Calculated properties

CsSrRh4As4 (#123) was studied in DFT (r2SCAN), where its density equals 7.04 g/cm³, its energy above competing phases equals 10 meV/atom, its cohesive energy equals 4.37 eV/atom and its states at Fermi level equals 0.58 per eV per atom.
Pt8In2Si (P4/mmm) was studied in DFT (r2SCAN), where its density equals 17.15 g/cm³, its energy above competing phases equals 3 meV/atom, its cohesive energy equals 5.53 eV/atom and its states at Fermi level equals 0.69 per eV per atom.
Within r2SCAN+U, CrVO3 (#155) is found to have a density of 5.04 g/cm³ and an energy above competing phases of 0 meV/atom.
Within DFT (r2SCAN), LaRh (#221) is found to have a density of 8.76 g/cm³, a cohesive energy of 5.35 eV/atom and a states at Fermi level of 0.63 per eV per atom.